Calculated properties

Q: What does GGA-PBEsol give for substitutional bismuth on the niobium site (site 1 of 2) in tantalum niobium nitride (TaNb₂N₃) (P3̄m1, No. 164) (site fraction 1/16)?
A: The substitutional energy is 6.59 eV.

Task: estimate the r²SCAN result for substitutional silver on the magnesium site in intermetallic MgZrRh (P4/nmm, No. 129) (site fraction 1/18).
Answer: substitutional energy 0.52 eV

Task: estimate the r²SCAN result for substitutional lead on the indium site (site 2 of 2) in indium aluminum antimonide (In₄Al₃Sb₇) (Imm2, No. 44) (site fraction 1/8).
Answer: substitutional energy 1.11 eV

Q: What does GGA-PBEsol give for Pb substituting for Ba in BaOsF6 (R-3m) (1 in 4)?
A: The substitutional energy is 5.27 eV.

Q: What does r²SCAN give for substitutional indium on the zinc site (site 3 of 3) in intermetallic Ba₄PdZn₃ (Pmm2, No. 25) (site fraction 1/12)?
A: The substitutional energy is -0.68 eV.

Q: What does MACE-MPA-0 (machine-learned potential) give for substitutional lithium on the gold site in intermetallic YbAu₄ (C2/m, No. 12) (site fraction 1/24)?
A: The substitutional energy is -0.59 eV.

Task: estimate the HSE result for substitutional bismuth on the antimony site in Ba₂ScSbO₆ (Fm3̄m, No. 225) (site fraction 1/4) (remark: doubtful: it includes the strain energy of another functional's geometry).
Answer: substitutional energy 2.99 eV

Task: estimate the BLYP result for substitutional potassium on the barium site in Ba₂PdO₂F₂ (I4/mmm, No. 139) (site fraction 1/10) (remark: doubtful: it includes the strain energy of another functional's geometry).
Answer: substitutional energy 3.52 eV

Task: estimate the MACE-MPA-0 (machine-learned potential) result for substitutional tin on the aluminum site in In₇AlAs₃Sb₅ (P3m1, No. 156) (site fraction 1/4).
Answer: substitutional energy 0.21 eV

Q: What does PET-OMat-S (machine-learned potential) give for substitutional mercury on the gold site in intermetallic TiAu₂Cu (P4/mmm, No. 123) (site fraction 1/16)?
A: The substitutional energy is 0.70 eV.

Task: estimate the r²SCAN result for Bi substituting for As (site 3 of 3) in Ga7P2As5 (I-4m2) (1 in 10).
Answer: substitutional energy 1.44 eV

Q: What does r²SCAN give for substitutional titanium on the palladium site in intermetallic TaPd₂ (Immm, No. 71) (site fraction 1/18)?
A: The substitutional energy is 1.07 eV.

Task: estimate the BLYP result for substitutional zinc on the silver site in platinum silver boride (Pt₂AgB) (P2₁/m, No. 11) (site fraction 1/8) (remark: doubtful: it includes the strain energy of another functional's geometry).
Answer: substitutional energy -0.66 eV

Task: estimate the vdW-DF-cx result for substitutional manganese on the magnesium site (site 1 of 2) in dimagnesium silicate (P3̄m1, No. 164) (site fraction 1/12) (remark: doubtful: it includes the strain energy of another functional's geometry).
Answer: substitutional energy 3.22 eV

Task: estimate the GGA-PBEsol result for substitutional scandium on the zirconium site (4-fold site) in intermetallic Zr₅Ni₄Al (P4/m, No. 83) (site fraction 1/15).
Answer: substitutional energy -0.13 eV

Task: estimate the HSE result for Mn substituting for Si in hexagonal diamond Si (P63/mmc) (1 in 72) (remark: doubtful: it includes the strain energy of another functional's geometry).
Answer: substitutional energy 2.43 eV

Q: What does r²SCAN give for substitutional tellurium on the arsenic site (7-fold site) in calcium arsenide (CaAs₂) (Pnma, No. 62) (site fraction 1/16)?
A: The substitutional energy is 0.51 eV.

Q: What does r²SCAN+rVV10 give for substitutional vanadium on the tungsten site in orthorhombic tungsten hemicarbide (site fraction 1/16)?
A: The substitutional energy is -1.16 eV.

Q: What does rev-vdW-DF2 give for As substituting for Bi in Ba2Bi (I4/mmm) (1 in 10) (remark: doubtful: it includes the strain energy of another functional's geometry)?
A: The substitutional energy is -0.05 eV.

Q: What does r²SCAN give for S substituting for F (2-fold site) in YCoF5 (C2/c) (1 in 20)?
A: The substitutional energy is 4.84 eV.

Q: What does r²SCAN+D3(BJ)-ATM give for substitutional zirconium on the molybdenum site in β-Mn-type Mo₃Al₂C (site fraction 1/12)?
A: The substitutional energy is -1.00 eV.

Q: What does r²SCAN give for substitutional silver on the titanium site (site 1 of 8) in intermetallic Ti₂Ta (P2₁/m, No. 11) (site fraction 1/32) (remark: doubtful: the cells may differ in a second way, such as a distortion that only some of them made, so their differences needn't come from the stated change)?
A: The substitutional energy is 0.27 eV.

Q: What does HSE give for substitutional antimony on the tellurium site (site 1 of 2) in W₂S₂SeTe (P3m1, No. 156) (site fraction 1/8) (remark: doubtful: it includes the strain energy of another functional's geometry)?
A: The substitutional energy is 0.84 eV.

Task: estimate the PET-OMat-S (machine-learned potential) result for substitutional palladium on the aluminum site in β1-Cu₃Al (site fraction 1/8).
Answer: substitutional energy 0.59 eV